Calculated properties

Mo(cyclo-CCHCHCHCHCH)(CO)3* → Mo(CO)3* + cyclo-CCHCHCHCHCH* on Mo(110) was studied in harmonic transition-state theory on r2SCAN+rVV10//rev-vdW-DF2 (remark: the same calculation in rev-vdW-DF2 missed its lab check on barriers), where its log10 k_fwd (s⁻¹) at 200 °C equals 7.3, its log10 k_fwd (s⁻¹) at 300 °C equals 8.1, its log10 k_fwd (s⁻¹) at 400 °C equals 8.7 and its lg(k_rev/s⁻¹) at 300 °C, site-normalised, unit coverages equals 3.7.
Within harmonic transition-state theory on rev-vdW-DF2, AlF* + H* → Al* + HF* on the Al-terminated Al3Ta(110) surface (remark: this method missed its lab check on barriers; a lower path, on which other bonds change too, may exist) is found to have a log₁₀(k1/s⁻¹), forward step, per site with θ = 1 for each adsorbed reactant, T = 200 °C of -2.2, a log₁₀(k1/s⁻¹), forward step, per site with θ = 1 for each adsorbed reactant, T = 300 °C of 0.4, a log₁₀(k1/s⁻¹), forward step, per site with θ = 1 for each adsorbed reactant, T = 400 °C of 2.3 and a lg(k_rev/s⁻¹) at 300 °C, site-normalised, unit coverages of 9.8.
Within harmonic transition-state theory on rev-vdW-DF2, the reaction Co(acac)2* + H* → Co(acac)* + Hacac* on Si-terminated CoSi2(111) (Hacac: acetylacetone (enol), acac: acetylacetonate) (remark: this method missed its lab check on barriers; a lower path, on which other bonds change too, may exist; only an estimate, as no saddle converged) is found to have a log₁₀(k1/s⁻¹), forward step, per site with θ = 1 for each adsorbed reactant, T = 200 °C of 3.9, a log₁₀(k1/s⁻¹), forward step, per site with θ = 1 for each adsorbed reactant, T = 300 °C of 6.1, a log₁₀(k1/s⁻¹), forward step, per site with θ = 1 for each adsorbed reactant, T = 400 °C of 7.5 and a lg(k_rev/s⁻¹) at 300 °C, site-normalised, unit coverages of 2.1.
the surface reaction COH_ads → OH_ads + C_ads at the Al/Ni-terminated (110) surface of NiAl was studied in harmonic transition-state theory on RPBE//rev-vdW-DF2, where its log10 k_fwd (s⁻¹) at 200 °C equals 7.4, its log10 k_fwd (s⁻¹) at 300 °C equals 8.3, its log10 k_fwd (s⁻¹) at 400 °C equals 8.9 and its lg(k_rev/s⁻¹) at 300 °C, site-normalised, unit coverages equals 2.5.
Within harmonic transition-state theory on rev-vdW-DF2, CF2* → CF* + F* on Rh(211) (remark: this method missed its lab check on barriers) is found to have a log10 k_fwd (s⁻¹) at 200 °C of 6.4, a log10 k_fwd (s⁻¹) at 300 °C of 7.5, a log10 k_fwd (s⁻¹) at 400 °C of 8.3 and a lg(k_rev/s⁻¹) at 300 °C, site-normalised, unit coverages of -0.1.
Within harmonic transition-state theory on r2SCAN+rVV10//rev-vdW-DF2, CH3CH2CH2CH3* → CH3CH2CH2CH2* + H* on Ru(10-11) (remark: the same calculation in rev-vdW-DF2 missed its lab check on barriers) is found to have a log10 k_fwd (s⁻¹) at 200 °C of 7.5, a log10 k_fwd (s⁻¹) at 300 °C of 8.3, a log10 k_fwd (s⁻¹) at 400 °C of 8.9, a lg(k_rev/s⁻¹) at 300 °C, site-normalised, unit coverages of 2.4 and a log10 γ at 300 °C, γ = reaction probability per gas-surface collision of -0.8.
the reaction Ru(Cp)* → Ru(cyclo[CCHCHCHCH])* + H* on Al-terminated RuAl(100) was studied in harmonic transition-state theory on RPBE//rev-vdW-DF2, where its log10 k_fwd (s⁻¹) at 200 °C equals -12.2, its log10 k_fwd (s⁻¹) at 300 °C equals -7.9, its log10 k_fwd (s⁻¹) at 400 °C equals -4.8 and its lg(k_rev/s⁻¹) at 300 °C, site-normalised, unit coverages equals 1.6.
the reaction SiI2OC(CH3)(CHC(CH3)(O))* → SiIOC(CH3)(CHC(CH3)(O))* + I* on Co/Si-terminated CoSi(100) was studied in harmonic transition-state theory on rev-vdW-DF2 (remark: this method missed its lab check on barriers; an adsorbate has partly split; only an estimate, as no saddle converged), where its log10 k_fwd (s⁻¹) at 200 °C equals 10.9, its log10 k_fwd (s⁻¹) at 300 °C equals 11.1 and its log10 k_fwd (s⁻¹) at 400 °C equals 11.3.